Calculated properties

melt-quenched amorphous InGaZnO4 (quench rate 270 K/ps), Zn atom (with a share of the trapped electrons; neighbours O at 2.02, 2.04 and 2.19 Å; nearest metal Ga at 2.64 Å; 1.73 Å from the defect) at an O vacancy (charge 0; the missing O was bonded to 1 In, 2 Ga and 1 Zn; nearest metals Ga at 1.5 Å, Zn at 1.7 Å, Ga at 2.4 Å, In at 2.5 Å and In at 3.5 Å)
functional: LAK ΔSCF on r2SCAN geometries
remark: not checked against measurements; a learned potential made the glass
Zn 2p chemical shift in binding energy, referenced to the average of all Zn sites in the defect-free film: 0.04 eV